Computed values

Ni3CoFe8 in C2/m, monoclinic
functional: DFT-PBEsol
bulk modulus: 206 GPa

Mo5Ta3 in C2, monoclinic
functional: EAM (force field)
bulk modulus: 236 GPa

Ag4YLa3Te8 in P1, triclinic
functional: MACE-MPA-0+D3(BJ) (machine-learned potential)
bulk modulus: 40 GPa

Pb3SnTe4 in R-3m
functional: MACE-MPA-0 (machine-learned potential)
bulk modulus: 38 GPa